According to r2SCAN+U, SrCa7Mn5Ti3O23 [P1] has a bulk modulus of 168 GPa.
According to DFT-r2SCAN, LaZn2Ge2 [I4/mmm] has a bulk modulus of 79 GPa.